First-principles data

crystal, case, theory, "Q_Bader(Zr), mean [e]"
P42/nmc-phase Hf₀.₅Zr₀.₅O₂ whose cation sites are 3.12% Y and whose anion sites are 1.56% H, "0 GPa, Zr₁₆Hf₁₅YO₆₃H quasirandom supercell, single configuration", r2SCAN+rVV10, 2.69